Task: estimate the r2SCAN+U+rVV10 result for Hg3VS2F6 in C2/m.
Answer: V atomic magnetic moment μ(V) 0.77 μ_B

Q: What does r²SCAN give for BaEu2PdO5 in P4/mbm?
A: The Eu atomic magnetic moment μ(Eu) is 6.01 μ_B and the Pd atomic magnetic moment μ(Pd) is -0.06 μ_B.

Q: What does r2SCAN+rVV10 give for CsEuAsS3 in P21/c?
A: The Eu atomic magnetic moment μ(Eu) is 6.82 μ_B.

Q: What does r²SCAN give for La8CoRh2Cu in P2/m?
A: The Co atomic magnetic moment μ(Co) is 0.04 μ_B.